Simulation summary

r2SCAN-D4/SMD//B3LYP-D4 gives the aqueous cleavage of the Si-O bond of Si(OSiH3)2(CH3)-OSiH3 (a cluster model of a low-k organosilicate) by water (helped by H2PO4⁻) (3 further explicit waters, etchant at 1 mol/L, associative path) (remark: this method missed its lab check) a Gibbs energy barrier at 25 °C (largest rise from the reactants or any minimum reached first) of 84.1 kJ/mol and a log10 of the Eyring rate per bond in s⁻¹ (25 °C, 1 mol/L of etchant) of -1.9. LC-ωPBE-D3(BJ)/SMD//B3LYP-D4 predicts that the aqueous cleavage of the Si-Si bond of SiF3-SiH3 (a cluster model of silicon) by F⁻ (3 further explicit waters, etchant at 1 mol/L, associative path) (remark: this method missed its lab check) has a Gibbs energy barrier at 25 °C (largest rise from the reactants or any minimum reached first) of 91.4 kJ/mol and a log10 of the Eyring rate per bond in s⁻¹ (25 °C, 1 mol/L of etchant) of -3.2. ωB97M-V/C-PCM//B3LYP-D4 gives hydrolysis of the Si–O bond in Si(OH)3-OGa(OH)2(H2O) (gallium silicate cluster model) by water in aqueous solution (3 further explicit waters, in pure water, associative path) (remark: this method missed its lab check; the metal has fewer neighbors than in many solids, so may react far more easily than its film; the metal may hold too few waters; forms with a further bridge, which can be much lower, were left out) a Gibbs energy barrier at 25 °C (largest rise from the reactants or any minimum reached first) of 78.4 kJ/mol and a log10 of the Eyring rate per bond in s⁻¹ (25 °C, in pure water) of -0.9. LC-ωPBE-D3(BJ)/SMD//B3LYP-D4 predicts that HF-induced Si–C bond rupture in SiF3-CH2SiH3 (a molecular model of SiC or SiCO) in aqueous media (3 further explicit waters, etchant at 1 mol/L, associative path) (remark: this method missed its lab check) has a Gibbs energy barrier at 25 °C (largest rise from the reactants or any minimum reached first) of 141.4 kJ/mol and a log10 of the Eyring rate per bond in s⁻¹ (25 °C, 1 mol/L of etchant) of -12.0.